Computed values

Formula  Symmetry  Functional  Result
CaSc4Ir5  P4/mmm  DFT-r2SCAN  product of resistivity and electron mean free path along the least favourable axis 17.9 ×10⁻¹⁶ Ω m²
SrAl3Si  I4mm  DFT-r2SCAN  product of resistivity and electron mean free path along the least favourable axis 36.3 ×10⁻¹⁶ Ω m²
CaYRhGe2  C2/m  DFT-r2SCAN  product of resistivity and electron mean free path along the least favourable axis 63.5 ×10⁻¹⁶ Ω m²
ScCu6In6  Immm  DFT-r2SCAN  product of resistivity and electron mean free path along the least favourable axis 18.5 ×10⁻¹⁶ Ω m²
ordered Ti2Ga2.5Al0.5  P4/m  DFT-r2SCAN  product of resistivity and electron mean free path along the least favourable axis 17.6 ×10⁻¹⁶ Ω m²
In2CrF4  P2/m  r2SCAN+U+rVV10  product of resistivity and electron mean free path along the least favourable axis 877 ×10⁻¹⁶ Ω m²
ZrPdIn5  P4/mmm  DFT-r2SCAN  product of resistivity and electron mean free path along the least favourable axis 27.5 ×10⁻¹⁶ Ω m²
MgNb2Ni9  P4/mmm  DFT-r2SCAN  product of resistivity and electron mean free path along the least favourable axis 68.0 ×10⁻¹⁶ Ω m²
Ba2In3Ga4Sn  P-4m2  DFT-r2SCAN  product of resistivity and electron mean free path along the least favourable axis 84.7 ×10⁻¹⁶ Ω m²
Ag4F3  Amm2  DFT-r2SCAN  product of resistivity and electron mean free path along the least favourable axis 738 ×10⁻¹⁶ Ω m²
V6IrAl  Amm2  DFT-r2SCAN  product of resistivity and electron mean free path along the least favourable axis 32.8 ×10⁻¹⁶ Ω m²
Sr2LaIrO6  P2_1/c  DFT-r2SCAN  product of resistivity and electron mean free path along the least favourable axis 139 ×10⁻¹⁶ Ω m²; current spin polarisation P -100 %